Calculated properties

compound & symmetry & case & theory & result & observed \\
\hline
AsBaPt5 & P4/mmm, tetragonal & - & r²SCAN & average volume per atom 18.5 Å³ per atom & - \\
ErVO4 & I41/a & - & r²SCAN & formation energy per atom -3.30 eV atom⁻¹ & - \\
N3O2Zr8(001) surface & C2/m, monoclinic & - & r²SCAN & surface energy γ 1.81 J/m2 & - \\
AlS & P63/mmc, hexagonal & - & HSE06 & calculated smallest direct gap 3.26 eV & - \\
Cd2SnGeP4 & I-4 & - & HSE06 & calculated smallest direct gap 1.41 eV; calculated energy gap including spin-orbit interaction 1.40 eV; ρ 4.68 g/cm3; signed distance to the hull of all other phases (positive above) 4 meV/atom & - \\
CrFe3O16V4 & P2/m, monoclinic & neutral vanadium vacancy, in the vanadium-rich limit & r2SCAN+U & defect formation enthalpy ΔHf 10.36 eV & - \\
YRu3B2 & P6/mmm & - & r2SCAN+rVV10 & bulk modulus B0 241 GPa & - \\
Ba2Lu2O5 & Pbam, orthorhombic & - & r²SCAN & ρ 7.59 g/cm3; signed distance to the hull of all other phases (positive above) 30 meV/atom; E_coh 6.37 eV atom⁻¹ & - \\
CsDyTe3Zn & Cmcm, orthorhombic & - & r2SCAN+rVV10 & ρ 5.81 g/cm3; signed distance to the hull of all other phases (positive above) -22 meV/atom & density 5.803 g/cm³ (orthorhombic, 153 K, calculated from X-ray cell) \\
TcTlZr2 & Fm-3m, cubic & - & r²SCAN & bulk modulus B0 143 GPa & - \\
LiRh2Sb & Fm-3m, cubic & - & r2SCAN+rVV10 & net magnetization 0.00 μB per atom & - \\
Mg2Ge3O8 & P4332 & neutral O vacancy, O-rich & r²SCAN & defect formation enthalpy ΔHf 4.77 eV & - \\
B6Hf2Y(11-21) surface & P6/mmm, hexagonal & - & r²SCAN & surface energy γ 2.60 J/m2 & - \\
Sr2CuAl7 & P-4m2 & interstitial S & r²SCAN & single-atom sulfur binding energy in the host 1.19 eV; change in cell volume induced by one extra sulfur atom 29.5 Å^3; change in total cell magnetisation on addition of one sulfur atom 0.00 μB & - \\
B16CuP16Si31 & C2, monoclinic & - & r²SCAN & average volume per atom 15.2 Å³ per atom & - \\
Cl4Li2Zn & Pnma, orthorhombic & - & r2SCAN+rVV10 & calculated energy gap 5.39 eV & - \\